First-principles data

* C4H7I2NTe2 (Cc): HSE06 formation energy per atom -0.05 eV per atom